Task: estimate the HSE06 + one-dimensional multiphonon theory result for a v$_{O}$ center in monoclinic ZrO$_{2}$ (P2$_{1}$/c, No. 14) (3-coordinate O site, mean O–Zr bond length 2.09 Å, spin-only moments 0 μB (charge +2) and 1 μB (charge +1)) (remark: from an extrapolated curve; near or past the s-wave limit, so it only shows fast capture; such values missed their lab check badly, and real capture can be far faster).
Answer: electron capture cross section by direct multiphonon emission at room temperature for the defect in charge state +2 1.8e-14 cm², electron capture cross section by direct multiphonon emission at 150 K for the defect in charge state +2 2.4e-14 cm², electron capture cross section by direct multiphonon emission at 450 K for the defect in charge state +2 1.6e-14 cm², nonradiative electron capture coefficient at room temperature, direct multiphonon emission, for a center initially in charge state +2 1.2e-07 cm³/s and activation energy of the electron capture cross-section near 300 K, charge state +2 -0.01 eV

Q: What does DFT-PBEsol give for TiO$_{2}$ (anatase, 24 f.u.) with 2 of the Ti sites occupied by In and 1 of the O sites vacant (lowest-energy configuration found, zero stress, space group Pmm2) (remark: not checked against measurements)?
A: The calculated bandgap is 2.2 eV.

Q: What does r2SCAN + SOC + Boltzmann transport give for L1₂-ordered Pt$_{3}$Ag (remark: the same calculation in r2SCAN missed its lab check)?
A: The phonon contribution to the electrical resistivity at 295 K is 13.6 micro-ohm cm, the phonon contribution to the electrical resistivity at 373 K is 17.2 micro-ohm cm and the phonon contribution to the electrical resistivity at 673 K is 30.1 micro-ohm cm.

Q: What does ωB97M-V//ωB97X-D3(BJ) give for gaseous Ru(CO)2(CNMe)⁺ (cation of: dicarbonyl(methyl isocyanide)ruthenium)?
A: The multiplicity of the most stable spin state is 2.

Task: estimate the HSE06 on r2SCAN+rVV10 geometries result for wurtzite GaN with 33.3% Sc on the cation sublattice, the Sc atoms occupying only every other basal plane (σ = 0, Ga$_{32}$Sc$_{16}$N$_{48}$ supercell) (remark: this method missed its lab check).
Answer: calculated bandgap (counting any defect levels) 3.5 eV

Q: What does DFT-HSE06 give for Sn$_{Ga}$-v$_{Ga}$ in indium gallium zinc oxide (InGaZnO$_{4}$) (P2/m, No. 10) (Ga and Zn ordered in rows, charge -1, spin 1/2, about C1 symmetry, nucleus: Sn with 5 O at 1.94 to 2.06 Å, part of the defect, 4.01 Å from the atom with the most spin) (remark: this charge is never the stable one; the isotropic part lacks core polarization)?
A: The principal ¹¹⁹Sn hyperfine coupling constant of smallest magnitude is 3.17 MHz, the intermediate-magnitude principal value of the ¹¹⁹Sn hyperfine tensor is 3.62 MHz and the A(¹¹⁹Sn) principal value (largest in magnitude) is 4.50 MHz.

Q: What does rev-vdW-DF2 give for 5L WSe$_{2}$ (AbA BaB AcA CbC BcB) (stacking order: bottom → top, anions: uppercase) (remark: not checked against measurements)?
A: The VBM energy with the top-side vacuum level set to zero is -5.126 eV and the CBM vs. vacuum (top surface) is -4.106 eV.

Q: What does r2SCAN+rVV10 give for t-phase HfO$_{2}$ (P42/nmc) with 12.5% Gd (cation-site basis) and 3.12% compensating O vacancies (O-site basis) (coherent with the (111) plane of the polar phase at -2% biaxial strain, in its own most stable orientation, one SQS supercell (Hf$_{28}$Gd$_{4}$O$_{62}$)) (remark: the tetragonal cell is distorted, and is tetragonal only on average)?
A: The V/N$_{cation}$ is 33.23 Å3 and the mean in-plane stress (tensile positive) is -4.2 GPa.